* LaIrS3 [Pnma]: G0W0@r²SCAN (with r²SCAN's spin-orbit coupling added) computed smallest direct gap from G0W0 with spin-orbit coupling 1.62 eV, computed ΔE$_g$ (direct minus fundamental, SOC-corrected G0W0) 0.10 eV
* Sc$_3$HfPt$_4$PbBi$_3$ [P-43m, cubic]: r²SCAN volume per atom 22.7 A^3/atom
* ordered Sc$_{0.2}$Ga$_{0.8}$N [R3m, rhombohedral]: r²SCAN computed electronic band gap 2.37 eV
* Sb$_2$Te$_2$S [R-3m, rhombohedral]: vdW-DF3-opt2 ρ 5.95 g/cm3, energy relative to competing phases -7 meV per atom, density of states at the Fermi level 0.00 per eV per atom
* Fe$_3$AlO$_6$ [Pna2$_1$, orthorhombic]: r²SCAN+U volume per atom 10.3 A^3/atom
* Ba2LaF7 [Immm], (112) surface: r²SCAN surface formation energy 0.53 J/m2
* TiMoCo$_2$Ge$_2$ [P-4m2, tetragonal]: r²SCAN+rVV10 energy relative to competing phases -27 meV per atom
* BeMnCrO$_4$ [P2$_1$/c, monoclinic]: r²SCAN+U G 104 GPa, modulus of elasticity 264 GPa
* Y$_2$Zn$_2$Se$_5$ [Cm, monoclinic]: r²SCAN+rVV10 ρ 5.03 g/cm3, cohesive energy of the solid 4.40 eV atom⁻¹
* Th3Ni3Bi4 [R3m]: HSE06 computed electronic band gap 0.00 eV
* Bi$_2$TaO$_5$ [P-1, triclinic]: r²SCAN+rVV10 ρ 9.30 g/cm3, energy relative to competing phases 36 meV per atom, cohesive energy of the solid 5.57 eV atom⁻¹, density of states at the Fermi level 0.02 per eV per atom
* Nb$_8$Fe$_7$CoSb$_8$ [F-43m, cubic], double counting: fixed, bands: pbesol, kelvin: 600: PBEsol+DMFT at 600 K with a fixed double counting minimum of the magnetic-ion character at the VBM and at the CBM (DMFT, 0 if gapless or if the gap is set by a wide band) 0.00 %